Computed values

At the HSE06 level, the Li_{i} defect in cubic BP (q = +1) shows an on-site force constant of Li (in any direction) of 10.2 eV/Å². At the scalar-relativistic Hartree-Fock level, a neutral Ne atom interacting with a neutral Br atom in vacuum (pair energy minus the sum of the isolated-atom energies, lowest state found) (remark: not checked against measurements) shows an interaction energy (0.15 Å apart) of 11567.6 eV, an interaction energy (0.2 Å apart) of 6737.9 eV, an interaction energy (0.25 Å apart) of 4291.7 eV, an interaction energy (0.3 Å apart) of 2821.0 eV, an interaction energy (0.35 Å apart) of 1918.5 eV and an interaction energy (0.4 Å apart) of 1346.7 eV. At the r2SCAN+rVV10 level, the reaction O-H* + GaMe3 → O-GaMe2* + CH4 (first ligand exchange) on α-cristobalite SiO2(101) with single silanols (one OH per surface Si) at 4.9 per nm² (surface cell area 1.63 nm²) shows a zero-point correction to the activation barrier (from the adsorbed state) of -0.12 eV, a zero-point correction to the transition-state energy (relative to the separated reactants) of -0.06 eV, a zero-point correction to the adsorption energy before reaction of 0.06 eV and a zero-point correction to the reaction energy (from the separated reactants to the separated products) of 0.01 eV. At the PBEsol level, randomly distributed substitutional C on Si sites in CoSi2 in Fm-3m (2.9 defects per 100 lattice sites, i.e. 4% of the Si sublattice) (remark: many defects may have changed form on relaxing) shows a density of 5.12 g/cm³ and a volume change from the perfect crystal with as many sites (uncertain by 0.5 points or more) of -1.7 %. At the r2SCAN+rVV10 level, an N vacancy near the h-BN/monolayer MoS2 interface (1.8 Å into the h-BN from interface 1, at a site bonded to 3 B, Fermi level at the VBM of monolayer MoS2, against N2 molecules) (remark: one site in one model; not converged with the cell's size; not checked against measurements) shows a formation energy (charge +1) of 5.40 eV. According to a mean-field microkinetic model on optB88-vdW//rev-vdW-DF2 (worse than guessing on published processes), three-step thermal Rh ALD on Rh(111) with (ethylcyclopentadienyl)(1,5-cyclooctadiene)rhodium(I) first, O3 second and H2 last (doses: 10 Pa for 2 s then 100 Pa for 10 s then 100 Pa for 10 s, with 5 s purges, cod: 1,5-cyclooctadiene) (remark: this model missed its lab check; the model has no sink for the precursor's carbon, so any that stays limits growth; no sign that the precursor is stable) has a highest temperature of the ALD window (scanned from 50 to 400 °C) of 400 °C. At the r2SCAN level, the O_{Si} defect in diamond cubic Si in Fd-3m (charge -1, C2v symmetry, local vibrational mode: the 2nd highest of 2, mostly of atoms other than the defect's O) shows a share of the mode's kinetic energy (on a Si 1.68 Å from the defect's O, the higher in share of 2 such) of 0.42, a share of the mode's kinetic energy (on a Si 1.68 Å from the defect's O, the lower in share of 2 such) of 0.42 and a share of the mode's kinetic energy (on the defect's O) of 0.08. According to r2SCAN+rVV10, one Xe atom in a-SiO2 with OH:Si = 1:6 (Si36O75H6 cell) (energetically preferred site in one glass model, centered 3.43 Å from the nearest atom of the unperturbed network, closest approach Xe–O at 3.50 Å, guest at rest) (remark: the glass is a bond-switching model) has a Bader charge of Xe of 0.04 e, a largest displacement of an atom of the glass of 0.09 Å and a strain energy of the glass of 0.01 eV. At the DD-PBE0 on HSE06 geometries level, the Va_{Ga}–Va_{P} pair in zinc-blende GaP (charge +1, spin 1/2, about Cs symmetry, nucleus: Ga with 4 P at 2.35 to 2.38 Å, 2.35 Å from the atom with the most spin) shows a net spin on the atom (in its Voronoi cell) of 0.006 electrons. According to RPBE//rev-vdW-DF2, *CH3CH2OH → *CH3CH2O + *H on Mo(110) predosed with bromine to 5.3 atoms nm⁻² (1.12 nm² surface supercell) (remark: not checked against measurements; the layer rearranges into a higher form than its reference, and a lower one may exist) has a reaction energy (each species adsorbed separately) of -0.74 eV. According to B2GP-PLYP-D3(BJ)//ωB97X-D3(BJ), gaseous AlMe(SMe) (name: (methanethiolato)(methyl)aluminium) (remark: not checked against measurements) has a vertical ionization energy of 7.26 eV, an adiabatic ionization energy of 6.45 eV, a vertical electron affinity of 0.93 eV, an adiabatic electron affinity of 1.32 eV and an anion vertical detachment energy of 1.61 eV. According to PBEsol (partly with r2SCAN force constants) + T-matrix and Boltzmann transport, an erbium-for-carbon substitution in 4H-silicon carbide in P6_3mc (4H, C(k) site, charge state +2, 1 unpaired electron, off-center Er, free-carrier scattering neglected, defect concentration 1×10²⁰ cm⁻³, directionally averaged) (remark: the same calculation in r2SCAN missed its lab check on dopants that give free carriers; the defect's scattering is probably a little low; leaves out scattering by the defect's spin or reorientation; from a small supercell, whose images affect the defect strongly) has a lattice thermal conductivity at 300 K (free paths limited by boundaries to 20 nm) of 19.3 W/(m K), a lattice thermal conductivity at 300 K (free paths limited by boundaries to 100 nm) of 33.3 W/(m K) and a lattice thermal conductivity at 300 K (free paths limited by boundaries to 1000 nm) of 44.8 W/(m K). At the transition-state theory on r2SCAN+rVV10 (no better than guessing on published processes) level, the initial uptake of bis(ethylcyclopentadienyl)ruthenium after the inhibitor butanal (100 Pa; a layer with a one-molecule gap in each cell wherever it stays) on bare Ru(0001) vs. amorphous Si3N4 (4.3 nm⁻² NH2, 4.3 nm⁻² NH) (partial pressure of the precursor: 10 Pa) (remark: this method missed its lab check on sticking probabilities; first steps on ideal surfaces, not a film's selectivity; one patch of a glass that a learned potential made; the slab has a lower form; this approach missed its lab check on selectivity; uptake on Ru(0001) may be too high; uptake on Si3N4 is rough) shows a log10 of the uptake rate on Ru(0001) over that on Si3N4 (150 °C) of 24.2, a log10 of the uptake rate on Ru(0001) over that on Si3N4 (250 °C) of 20.6 and a log10 of the uptake rate on Ru(0001) over that on Si3N4 (350 °C) of 18.1. At the transition-state theory on HSE06-D3(BJ)//r2SCAN+rVV10 level, the reaction O-H* + MoO2Cl2 → O-MoO2Cl* + HCl at a full inhibitor layer of hexanethiol (bound by HexSH + OH* → C6H13S* + H2O; 4.5 per nm²), less one molecule per cell, on a-Al2O3 slab with 7.2 surface OH per nm² (1.11 nm² surface unit cell, gas-phase pressure of 10 Pa) (remark: not checked against measurements; from a constrained structure, not a true saddle; one patch of a glass that a learned potential made; the slab has a lower form; with estimated vibrations) shows a log10 of the rate constant of the reaction from the adsorbed state in s⁻¹ (400 °C) of 5.2. At the B2GP-PLYP-D3(BJ)//ωB97X-D3(BJ) level, the gas-phase dissociative ionization e⁻ + OsO3F2 → OsO2F2⁺ + O + 2 e⁻ (remark: not checked against measurements) shows a thermochemical threshold energy at 0 K of 14.27 eV. At the r2SCAN+rVV10//rev-vdW-DF2 level, the reaction Ru(CH2CHCHCH2)(PhEt)(g) + 12 HCOOH(g) → Ru(s) + 24 CO(g) + 20 H2(g) (PhEt: ethylbenzene) (remark: this method missed its lab check, putting depositions too far uphill) shows an electronic reaction energy of 32.05 eV, a reaction free energy with each gas at 1 bar (200 °C) of 6.33 eV, a reaction free energy with each gas at 1 bar (300 °C) of 2.05 eV and a reaction free energy with each gas at 1 bar (400 °C) of -2.26 eV. At the harmonic transition-state theory on optB88-vdW//rev-vdW-DF2 level, chlorine transfer from adsorbed Ta(NH)Cl2 to the N-terminated ε-TaN(10-11) surface to form adsorbed Ta(NH)Cl (remark: the same calculation in rev-vdW-DF2 missed its lab check on barriers; the barrier may be far too high, as the path may not begin at the reactant's lowest pose) shows a log10 of the forward rate constant in s⁻¹ (200 °C) of 5.6, a log10 of the forward rate constant in s⁻¹ (300 °C) of 6.9, a log10 of the forward rate constant in s⁻¹ (400 °C) of 7.8 and a log10 of the backward rate constant in s⁻¹ (300 °C, per site at unit coverages) of 5.5. According to B2GP-PLYP-D3(BJ)//ωB97X-D3(BJ), the gas-phase dissociation Ir(acac)(C4H6) → Ir(C4H6) + acac (acac: acetylacetonato, ligand: butadiene) (remark: not checked against measurements) has a bond dissociation energy at 0 K of 5.42 eV. According to PBEsol, rutile TiO2 with 1 Ti replaced by Sn in a supercell of 8 formula units ((101) layer lattice-matched to RuO2 by in-plane strain, P1 symmetry, axes labeled as in ideal rutile) (remark: the same calculation in r2SCAN+rVV10 missed its lab check; functionals disagree on whether it's polar; for one orientation of the dopants; the cell is polar, so this may be a frozen ferroelectric's response; r2SCAN+rVV10 missed a lab check of how strain shifts anatase's soft mode; undoped rutile TiO2 comes out much too soft) has a soft-mode frequency along a of 26 cm-1, a soft-mode frequency along b of 26 cm-1, a soft-mode frequency along c of 77 cm-1, a soft-mode share of the ionic permittivity along a of 0.42, a soft-mode share of the ionic permittivity along b of 0.32 and a soft-mode share of the ionic permittivity along c of 0.47. According to HSE06 on r2SCAN geometries, an O atom (bonded to 2 In and 1 Ga; 2.33 Å from the defect) at an O vacancy (charge +2; the missing O was bonded to 2 In and 2 Zn; nearest metals In at 2.4 Å, Zn at 2.4 Å, Zn at 2.5 Å, In at 2.7 Å and Ga at 3.4 Å) in InGaZnO4 in a low-density amorphous state at 5.24 g/cm³ (remark: such values missed their lab check; a learned potential made the glass) has a quadrupole coupling C_Q of ¹⁷O of -4.88 MHz. At the optB88-vdW//r2SCAN+rVV10 level, the reaction HfCp(NMe2)3 → C11H22HfN3* + H* (by C-H scission; HfCp(NMe2)3 = (cyclopentadienyl)tris(dimethylamido)hafnium) at a full inhibitor layer of butanethiol (bound by BuSH → C4H9S* + ½ H2; 6.1 per nm²), less one molecule per cell, on clean Cu(111) (1.48 nm² surface unit cell) (remark: not checked against measurements; a product has no bond to the surface, and might desorb; a surface atom is drawn up, over an unknown barrier) shows a reaction energy (from the separated reactants to the adsorbed products) of 1.46 eV. At the ωB97M-V//ωB97X-D3(BJ) level, the reaction SiH2BrI⁺(g) → SiH2I⁺(g) + Br(g) (remark: not checked against measurements) shows a dissociation energy at 0 K of 1.76 eV. At the r2SCAN level, the Rh_{i} defect in beta-Si3N4 (total spin moment of 0 μB in the -1 charge state and 1 μB in the -2 charge state) (remark: one charge is never the lowest (negative U); such values missed their lab check) shows a relaxation energy (charge -1, from the geometry of charge -2) of 0.96 eV, a Huang Rhys factor (charge -1, from the geometry of charge -2) of 21, an effective phonon energy (charge -1, along the -1/-2 configuration coordinate) of 38 meV, an effective phonon energy (charge -2, along the -1/-2 configuration coordinate) of 40 meV and an emission width at 0 K (hole capture at charge -2) of 0.55 eV. At the scalar-relativistic PBE0 level, an isolated pair of neutral Ba and Ta atoms (lowest electronic state found, spin-unrestricted) (remark: unlike r2SCAN's) shows a net number of unpaired spins (2 Å apart) of 1.